PBEsol predicts that monoclinic ordered Cs0.5Rb0.5KAuBi [Pm, monoclinic] has a volume per atom of 37.6 Å³/atom.
HSE06 gives tetragonal CaCuPtSi2 [I-4m2, tetragonal] a volume per atom of 16.9 Å³/atom.
GAM predicts that LiIrS2 [P-3m1] has a bulk modulus K of 71 GPa.
HSE06 predicts that rhombohedral cesium hexafluoroiodate(V) (CsIF6) [R-3, rhombohedral] (biaxially strained by +2% in the (10-10) plane) has a theoretical E_gap of 5.29 eV.
PBEsol gives cubic MgSc2In [Fm-3m, cubic] a volume per atom of 21.7 Å³/atom.
r2SCAN predicts that monoclinic CsRb2TlCl4 [P2/m, monoclinic] has an average distance from the Rb site to its 6 nearest neighbors of 3.311 angstrom.
PET-OMAD-S (machine-learned potential) gives monoclinic CdZn2SeTe2 [P2, monoclinic] a lowest zone-center optical phonon frequency (negative if imaginary) of 27.12 cm-1.
HSE06 predicts that In2Te [C2/m] (-4.5% biaxial strain in the (001) plane, other dimensions held) (remark: doubtful) has a strain energy of 37.82 meV atom⁻¹ and an average in-plane stress (tensile positive) of -4.083 GPa.
PET-OMat-S (machine-learned potential) predicts that monoclinic ordered Hg0.75Zn0.25Se0.75Te0.25 [Pm, monoclinic] has a formation energy from the elements of -0.29 eV atom⁻¹.
HISS+SOC gives tetragonal Na3H2At [I4/mmm, tetragonal] (biaxially strained by +2% in the (001) plane) a theoretical minimum direct band gap of 4.213 eV.
PBEsol predicts that cubic BaSrAuSb [F-43m, cubic] has a formation energy from the elements of -0.91 eV atom⁻¹.
PBEsol gives cubic MgTiAuAg [F-43m, cubic] a formation energy from the elements of -0.31 eV atom⁻¹.
r2SCAN+D4+SOC gives tetragonal AuIn3As2Te2 [P-4m2, tetragonal] (at 4 gigapascals) a theoretical E_gap of 0.00 eV.
HSE06+BSE predicts that hexagonal gallium(III) nitride (GaN) [P63/mmc, hexagonal] has a RI at 589 nm (incl. excitons) of 2.944. Experimentally, GaN (wurtzite, P63mc) has a refractive index of 2.4 (at 555 nm, 300 K).
r2SCAN predicts that tetragonal TiPd4 [I4/m, tetragonal] (at the lattice parameters of TiCu4) has an ab-plane electron-phonon resistivity at 300 K of 35.88 uOhm cm, a phonon-limited resistivity along the c axis at 300 K of 33.89 uOhm cm, an electron-phonon interaction constant lambda of 0.318 and an electron mean free path at 300 K of 4.886 nm.
PBEsol gives GeS2 [Fdd2] (+1.5% shear strain between [001] and [010]) (remark: without LO-TO splitting) a top zone-centre optical mode of 428 cm-1.
PBEsol+DMFT predicts that tetragonal Mg2Sc2Ni [I4/mmm, tetragonal] (biaxially strained by +2% in the (001) plane) has a highest long-lived on-site d-electron moment in the paramagnetic (PM) phase of 0.069 Bohr magnetons, a highest instantaneous on-site magnetic moment of the d electrons of 1.012 Bohr magnetons and a ratio of the quasiparticle effective mass to the band mass of 1.083.
r2SCAN predicts that hexagonal magnesium sulphide (MgS) [P63mc, hexagonal] has a static dielectric constant ε0 of 6.3. Experimentally, MgS (rock salt, Fm-3m) has a static permittivity of 11.
r2SCAN predicts that MgAu2Sn [P4/mmm] has a volume per atom of 19.3 Å³/atom.
PBEsol gives trigonal ZrTiNbN3 [P3m1, trigonal] a bulk modulus K of 296 GPa.
AM05 predicts that tetragonal Sr2CuInO3S [P4/nmm, tetragonal] has an electron band mass of 0.22 m_0.
r2SCAN-L predicts that orthorhombic trisilver phosphide (Ag3P) [Pmmn, orthorhombic] has a DOS near EF (about ±0.2 eV) of 0.186 states/eV per atom.
PBEsol gives tetragonal Ti3CoRh2 [P4/mmm, tetragonal] a volume per atom of 13.9 Å³/atom.
r2SCAN gives cubic Li2MgIn [Fm-3m, cubic] an electron-phonon interaction constant lambda of 0.380 and an electron mean free path at 300 K of 13.81 nm.
CAM-B3LYP predicts that trigonal HfSnS4 [P-3m1, trigonal] (biaxially strained by +0.5% in the (0001) plane) has a theoretical E_gap of 4.71 eV.
HSE06 predicts that orthorhombic ordered InAs0.75Sb0.25 [Pmm2, orthorhombic] (remark: without LO-TO splitting) has a top zone-centre optical mode of 220 cm-1.
mBEEF predicts that tetragonal YCuOS [P4/nmm, tetragonal] (at 5 gigapascals) has a volume per atom of 14.5 Å³/atom.
r2SCAN+D3(BJ)+SOC gives monoclinic ZrMoS4 [Cm, monoclinic] a DOS near EF (about ±0.2 eV) of 0.539 states/eV per atom.
r2SCAN predicts that rhombohedral ordered Sc0.5Al0.5N [R3m, rhombohedral] (at 3 gigapascals) has a volume per atom of 12.2 Å³/atom.
PBEsol predicts that trigonal ZrMo2SiC4 [P3m1, trigonal] (biaxially strained by +1% in the (10-10) plane) has a DOS near EF (about ±0.2 eV) of 0.336 states/eV per atom, a strain energy of 2.105 meV atom⁻¹ and an average in-plane stress (tensile positive) of 2.802 GPa.
MACE-MPA-0 (machine-learned potential) gives tetragonal Zr4TiZn [P4/mmm, tetragonal] (remark: doubtful: it relaxed to a cell whose proportions differ from the given one's by over 8%) a lowest zone-center optical phonon frequency (negative if imaginary) of 77.35 cm-1.
HSE06+D3(BJ) gives rhombohedral GeBiTe3 [R-3, rhombohedral] (uniaxial strain ∥ [1-100]: +4.5%, transverse dimensions constant) a lowest zone-center optical phonon frequency (negative if imaginary) of 31.48 cm-1.